Calculated properties

[ωB97M-V/SMD//B3LYP-D4] second transition state in the aqueous cleavage of the Ge-N bond of GeF3-NH2 (a cluster model of the oxidised surface of a nitride of Ge) by F⁻, 3 further explicit waters, etchant at 1 mol/L, associative path; at this point: 2 H transfers: bond order (Wiberg) of the Ge–N linkage to the departing fragment = 0.88, central Ge atomic charge (IAO) = 1.81 e, IAO partial charge of the leaving nitrogen atom = -0.99 e